Computed values

With r2SCAN meta-GGA, we obtain for matlockite-type lead bromide fluoride a highest phonon frequency of 342 cm-1, a highest longitudinal phonon frequency at gamma of 341 cm-1, a mean phonon frequency of 119 cm-1, a Debye temperature of the mean phonon frequency of 227 K, a widest phonon gap of 29 cm-1 and a zero point energy of 22.0 meV/atom.

Calculations on Li2CN2 (I4/mmm) with r2SCAN meta-GGA yield a highest phonon frequency of 2217 cm-1, a highest longitudinal phonon frequency at gamma of 2215 cm-1, a mean phonon frequency of 566 cm-1, a Debye temperature of the mean phonon frequency of 1087 K, a widest phonon gap of 730 cm-1 and a zero point energy of 105.3 meV/atom.

With r2SCAN+rVV10, we obtain for monoclinic C4H3KN2O4 (#15) a highest phonon frequency of 3158 cm-1, a mean phonon frequency of 853 cm-1, a Debye temperature of the mean phonon frequency of 1636 K, a widest phonon gap of 1248 cm-1, a zero point energy of 158.6 meV/atom and an isochoric specific heat at 298 K of 0.946 J/(g K).

With r2SCAN meta-GGA, we obtain for monoclinic LaAu2O4 (#15) a highest phonon frequency of 592 cm-1, a highest longitudinal phonon frequency at gamma of 592 cm-1, a mean phonon frequency of 281 cm-1, a Debye temperature of the mean phonon frequency of 539 K, a widest phonon gap of 21 cm-1 and a zero point energy of 52.3 meV/atom.